Simulation summary

| crystal | symmetry | functional | nearest-neighbour bond length d(Ag–Si) [Å] | nearest-neighbour bond length d(Ca–Si) [Å] | nearest-neighbour bond length d(Ca–Ag) [Å] |
|---|---|---|---|---|---|
| AgCaSi | No. 187 | DFT (r2SCAN) | 2.60 | 2.93 | 3.14 |